ordered CaSn0.5Ge0.5Se2 in P2/m, Li_{Ge} center, 1 in every 4 substituted | SevenNet-0 (machine-learned potential) | substitution energy: -1.98 eV